{"compound": "reaction Ru(EtCp)(dmpd)* → Ru(CH3C(CH)CHC(CH2)CH3)(EtCp)* + H* on Ru(10-15) precovered with 5.9 CO per nm²", "system": "1.69 nm² cell, dmpd: 2,4-dimethylpentadienyl", "method": "harmonic transition-state theory on RPBE//rev-vdW-DF2", "remark": "the barrier may be too high, as the path starts above the reactants' lowest state; any barrier to entering the layer is left out; may be too fast, as any rise to the separated fragments isn't counted", "log10 of the reaction probability per collision from the gas (300 °C, if the layer doesn't block it)": -13.3}
{"compound": "MoO2I2* → MoOI2* + O* on Mo(321) precovered with 5.4 I/nm²", "system": "1.11 nm² of surface per periodic cell", "method": "harmonic transition-state theory on RPBE//rev-vdW-DF2", "remark": "the barrier may be far too high, as the path may not begin at the reactant's lowest pose; may be too fast, as any rise to the separated fragments isn't counted", "log10 of the reaction probability per collision from the gas (300 °C, if the layer doesn't block it)": -3.4}
{"compound": "the reaction HCHO* → HCO* + H* on Ir(111) precovered with 3.1 acac per nm²", "system": "1.61 nm² cell, acac: acetylacetonate", "method": "harmonic transition-state theory on r2SCAN+rVV10//rev-vdW-DF2", "remark": "the same calculation in rev-vdW-DF2 missed its lab check on clean surfaces' barriers; the layer has a lower arrangement that the search missed; the layer rearranges into a higher form than its reference, and a lower one may exist; the search may have missed a lower arrangement of the layer; any barrier to entering the layer is left out; the saddle is mainly another motion than the bond's breaking", "log10 of the reaction probability per collision from the gas (300 °C, if the layer doesn't block it)": 0.0}
{"compound": "reaction HCOOH* → HCO* + OH* on Rh(111) precovered with 2.5 Me-amd per nm²", "system": "1.57 nm² cell, Me-amd: N,N'-dimethylacetamidinate", "method": "harmonic transition-state theory on RPBE//rev-vdW-DF2", "remark": "the barrier may be too high, as the path starts above the reactants' lowest state; any barrier to entering the layer is left out", "log10 of the reaction probability per collision from the gas (300 °C, if the layer doesn't block it)": -12.9}